DFT results

Calculations on the reaction Ru(PhEt)(Et-chd) → Ru(PhEt)* + Et-chd (Ru(PhEt)(Et-chd) = (1-ethyl-1,4-cyclohexadiene)(ethylbenzene)ruthenium) on silicon (100) surface, 2×1 dimer reconstruction, with one hydrogen atom on each dimer atom (lateral cell area: 1.18 nm²) with HSE06-D3(BJ)//r2SCAN+rVV10 (remark: r2SCAN+rVV10 missed its lab check on barriers; a lower path may exist; from a constrained structure, not a true saddle) yield an Ea from the adsorbed state of 0.47 eV and a transition-state energy relative to the separated reactants of -0.32 eV. Calculations on the etch step (*O)2Si(OH)2 + HF(g) → (*O)2SiF(OH) + H2O(g) (HF replacing OH) on α-quartz SiO2(0001) with 9.7 geminal silanols per nm² (1.44 nm² cell) with ωB97M-V//r2SCAN+rVV10 with a CCSD(T) cluster correction (remark: r2SCAN+rVV10 missed its lab check on barriers) yield an intrinsic activation energy (relative to the adsorbed reactant) of 1.25 eV, a transition-state energy relative to the separated reactants of 0.80 eV and a reverse barrier height referenced to the adsorbed products of 1.28 eV. Calculations on the reaction O-H* + HfCp2Me2 → O-Hf(C5H5)2Me* + CH4 (HfCp2Me2 = bis(cyclopentadienyl)dimethylhafnium) on β-Si3N4(0001) surface terminated with 6.0 OH nm⁻² and 6.0 NH nm⁻² (lateral cell area: 1.50 nm²) with ωB97M-V//r2SCAN+rVV10 (remark: r2SCAN+rVV10 missed its lab check on barriers; the slab has a lower form) yield an Ea from the adsorbed state of 0.62 eV and a transition-state energy relative to the separated reactants of -0.15 eV. Calculations on the reaction [CH3O3S]* + Hf(NMe2)4 → NMe2* + [CH3O3S]Hf(NMe2)3* (Hf(NMe2)4 = tetrakis(dimethylamido)hafnium) at a full inhibitor layer of methanesulfonic acid (bound by MeSO3H → CH3SO3* + ½ H2; 6.1 per nm²), less one molecule per cell, on pristine W(110) (lateral cell area: 1.48 nm²) with optB88-vdW//r2SCAN+rVV10 (remark: not checked against measurements; a lower path may exist; an unconfirmed saddle; its electronic state is in doubt) yield an Ea from the adsorbed state of 2.38 eV. With rev-vdW-DF2//r2SCAN+rVV10, we obtain for the reaction Mo(PhEt)2 → C16H19Mo* + H* (by C-H scission, on the surface's metal atoms; Mo(PhEt)2 = bis(ethylbenzene)molybdenum) at a full inhibitor layer of pyridine (bound by pyridine → C5H4N* + ½ H2; 4.5 per nm²) on clean TiN(100) surface (lateral cell area: 1.78 nm²) (remark: not checked against measurements; its electronic state is in doubt; other bonds change too; the inhibitors move aside, over an unknown barrier) an Ea from the adsorbed state of 2.67 eV. Calculations on the reaction MeSH → SMe* + H* (by S-H scission; MeSH = methanethiol) on amorphous HfO2 surface bearing 6.7 OH groups per nm² (lateral cell area: 1.19 nm²) with ωB97M-V//r2SCAN+rVV10 (remark: r2SCAN+rVV10 missed its lab check on barriers; one patch of a glass that a learned potential made; other bonds change too) yield an Ea from the adsorbed state of 0.60 eV and a transition-state energy relative to the separated reactants of -0.29 eV. Calculations on the reaction Ge-H* + SiH2Cl2 → Ge-SiH2Cl* + HCl on H-terminated Si0.5Ge0.5(100)-(2×1) (one H per dimer atom) (lateral cell area: 1.22 nm²) with r2SCAN+rVV10 (remark: this method missed its lab check on barriers; one random arrangement of the alloy) yield an Ea from the adsorbed state of 1.70 eV and a transition-state energy relative to the separated reactants of 1.40 eV. With rev-vdW-DF2//r2SCAN+rVV10, we obtain for the etch step (*Ge)2(*GeH)GeF + HF(g) → (*Ge)2GeF2 + *GeH2 (HF breaking the Ge-Ge dimer bond) on (2×1) Ge(100) with one hydrogen atom chemisorbed on each atom of the surface dimers (periodic slab with a lateral area of 1.28 nm²) (remark: r2SCAN+rVV10 missed its lab check on barriers) an energy barrier from the adsorbed reactants to the transition state of 1.27 eV, a transition-state energy relative to the separated reactants of 0.83 eV and an energy barrier for the reverse reaction of 1.36 eV.